DFT results

| Compound | Symmetry | Case | Functional | Result |
|---|---|---|---|---|
| ordered Sr0.5Ca0.5 | R-3m | on the lattice of BaCa | r²SCAN | electrical resistivity at 300 K 11 μΩ·cm |
| RbLiZnTe2 | P3m1 | - | r²SCAN | electron band mass 0.16 m_0 |
| Hf2In intermetallic | P6_3/mmc | - | PET-OMAD-S (machine-learned potential) | elastic stiffness coefficient c44 43.69 GPa; frequency of the highest optical mode at Γ in the computed cell 176.9 cm⁻¹; Poisson's ratio (Hill) 0.297; speed of sound (longitudinal, polycrystalline) 3.768 km/s; transverse acoustic velocity v_T in polycrystalline form 2.025 km/s; Debye temperature from elastic constants 243.7 K |
| lanthanum zinc germanide La2ZnGe | Fm-3m | - | PBEsol | atomic volume 25 Å^3/atom |